DFT results

| formula | space group | method | remark | result |
|---|---|---|---|---|
| Mn4Ge | C2/m | r2SCAN meta-GGA | - | largest site-resolved magnetic moment 3.85 μ_B; saturation magnetization 0.00 T; absolute DOS spin polarization at EF 0.00 %; energy of the lowest non-ferromagnetic order relative to the ferromagnetic state -162 meV per magnetic atom |
| Al1 Co1 Fe1 In2 O7 | P6₃mc | r2SCAN+U | - | largest site-resolved magnetic moment 3.81 μ_B; saturation magnetization 0.00 T; energy of the lowest non-ferromagnetic order relative to the ferromagnetic state -119 meV per magnetic atom |
| Au2 O6 Ru1 Sc1 | Amm2 | r2SCAN meta-GGA | - | largest site-resolved magnetic moment 1.40 μ_B; saturation magnetization 0.00 T; absolute DOS spin polarization at EF 0.00 %; energy of the lowest non-ferromagnetic order relative to the ferromagnetic state -48.4 meV per magnetic atom |
| KBa3CrTiRu2O12 | Cmme | r2SCAN meta-GGA | the magnetic order is undecided | largest site-resolved magnetic moment 2.15 μ_B; saturation magnetization 0.14 T; energy of the lowest non-ferromagnetic order relative to the ferromagnetic state -243 meV per magnetic atom |
| Mo3 Ni1 Te3 | C2/m | r2SCAN+rVV10 | - | largest site-resolved magnetic moment 0.79 μ_B; saturation magnetization 0.00 T; absolute DOS spin polarization at EF 0.00 %; energy of the lowest non-ferromagnetic order relative to the ferromagnetic state -20.1 meV per magnetic atom |
| B2 Mn1 Mo1 Nb1 | P4/mbm | r2SCAN meta-GGA | - | largest site-resolved magnetic moment 2.85 μ_B; saturation magnetization 0.52 T; absolute DOS spin polarization at EF 32 %; energy of the lowest non-ferromagnetic order relative to the ferromagnetic state 7 meV per magnetic atom |
| Ag3 Cl6 Ru1 | P6₃/m | r2SCAN+rVV10 | - | largest site-resolved magnetic moment 0.72 μ_B; saturation magnetization 0.05 T |
| B1 Bi1 Mn1 Y2 | Cmmm | r2SCAN+rVV10 | the magnetic order is undecided | largest site-resolved magnetic moment 3.75 μ_B; saturation magnetization 0.00 T; absolute DOS spin polarization at EF 1 %; energy of the lowest non-ferromagnetic order relative to the ferromagnetic state -134 meV per magnetic atom |
| Ba1 La2 O12 Re4 | Amm2 | HSE06 hybrid DFT | - | largest site-resolved magnetic moment 1.20 μ_B; saturation magnetization 0.00 T |
| Gd1 O6 Sc3 | Pcca | r2SCAN meta-GGA | - | largest site-resolved magnetic moment 6.83 μ_B; saturation magnetization 0.00 T; energy of the lowest non-ferromagnetic order relative to the ferromagnetic state -3 meV per magnetic atom |
| Bi1 Cu1 O6 V1 | P1 | r2SCAN+rVV10 | - | largest site-resolved magnetic moment 0.58 μ_B; saturation magnetization 0.00 T; energy of the lowest non-ferromagnetic order relative to the ferromagnetic state -14 meV per magnetic atom |
| TiNb2O4 | C2/m | r2SCAN+U | the magnetic order is undecided | largest site-resolved magnetic moment 0.69 μ_B; saturation magnetization 0.13 T; absolute DOS spin polarization at EF 36 %; energy of the lowest non-ferromagnetic order relative to the ferromagnetic state -1 meV per magnetic atom |